Simulation summary

Calculations on orthorhombic perovskite lanthanum chromite with DFT (r2SCAN) yield a largest atomic moment of 2.33 μB, a magnetisation of 0.00 T and a lead of parallel spins over the best other order of -78 meV per magnetic atom. In the lab, it shows an ordered moment of 2.45 μB (for Cr, 4.2 K).